When Au1 N1 Sr2 in Cmcm, no. 63 is calculated with HSE06 + SOC, the carrier concentration n = p in the undoped material at room temperature is 1.1e+19 cm⁻³, the carrier concentration n = p in the undoped material at 600 K is 5.7e+19 cm⁻³ and the carrier concentration n = p in the undoped material at 900 K is 1.2e+20 cm⁻³.

When Ga4 Mg1 Yb1 in P6̄m2, no. 187 is calculated with HSE06 + SOC, the carrier concentration n = p in the undoped material at room temperature is 1.1e+21 cm⁻³, the carrier concentration n = p in the undoped material at 600 K is 1.1e+21 cm⁻³ and the carrier concentration n = p in the undoped material at 900 K is 1.2e+21 cm⁻³.